Q: What does LDA give for TiSiO4 [I41md] (remark: doubtful: it includes the strain energy of another functional's geometry)?
A: The ΔE_mix vs. P42/mnm TiO₂ and P42/mnm SiO₂ is 75.72 meV/atom.

Q: What does MACE-MPA-0+D3(BJ) (machine-learned potential) give for orthorhombic TiSi₃O₈ [Immm, #71]?
A: The ΔE_mix vs. P42/mnm TiO₂ and P42/mnm SiO₂ is 43.09 meV/atom.